DFT results

Crystal	System	Functional	Remark	Lowest principal value of the elastic dipole (positive if it expands the crystal) (charge -1, Fermi level at the valence band top) [eV]	Middle principal value of the elastic dipole (positive if it expands the crystal) (charge -1, Fermi level at the valence band top) [eV]	Highest principal value of the elastic dipole (positive if it expands the crystal) (charge -1, Fermi level at the valence band top) [eV]
monoclinic HfO2	S_O-S_O pair, most stable configuration of each charge state	HSE06	the supercell may bias an open shell's anisotropy; not checked against measurements	1.4	24.8	32.5